{"formula": "Co2Cu3Al3", "sg": "Pmmm", "xc": "HSE06", "remark": "doubtful", "average volume per atom [Å³/atom]": 12.8}
{"formula": "CSe2", "sg": "P42/mnm", "case": "at 3 GPa", "xc": "HSE06+D3", "remark": "doubtful", "directionally averaged hole effective mass (harmonic mean) [m0]": 0.538}